AgAlAsCl7 in No. 186 was studied in r2SCAN+D4, where its enthalpy of formation equals -1.2 eV atom⁻¹.
When SeOBr2 (phase not stated) is measured, the formation enthalpy is -0.36275 eV/atom (298.15 K). SeOBr2 (selenium oxybromide) in No. 2 was studied in r2SCAN meta-GGA, where its enthalpy of formation equals -0.4 eV atom⁻¹.
Within r2SCAN+rVV10, AgTcF7 in P-1 is found to have an enthalpy of formation of -2.0 eV atom⁻¹.
Within DFT (PBE), rhombohedral double perovskite lead scandium tantalate is found to have an enthalpy of formation of -2.4 eV atom⁻¹.
Within r2SCAN+rVV10, Ra2CdAs2 in No. 36 is found to have an enthalpy of formation of -1.0 eV atom⁻¹.
Within r2SCAN meta-GGA, Ru2SbP in Pmn21 is found to have an enthalpy of formation of -0.3 eV atom⁻¹.
Within r2SCAN meta-GGA, Na10Hg2O7 in No. 42 is found to have an enthalpy of formation of -1.2 eV atom⁻¹.
Ti7Fe9Al2 in P-31m was studied in r2SCAN meta-GGA, where its enthalpy of formation equals -0.2 eV atom⁻¹.